First-principles data

HSE12+SOC gives C4H12Br6O4Ta2 [P-1] (at 0.5 GPa) (remark: doubtful) a hole mass (harmonic mean over directions) of 4.871 m_e.

EAM (force field) gives tetragonal Co2PdFe4 [I4mm] a volume of 11.9 Å³/atom.